Calculated properties

compound  space group  system  functional  result
CaB2C2  I4/mcm  -  r2SCANh  theoretical direct band gap 1.626 eV
RbCrS2  R3m  -  PBEsol0  compression modulus 63 GPa
Li4BaN2  I41/amd  -  GGA-PBEsol  E_f -0.48 eV/atom
Sr2Ag  Pnnm  at 4 GPa  PET-OMat-S (machine-learned potential)  V/N 36.9 Å^3/atom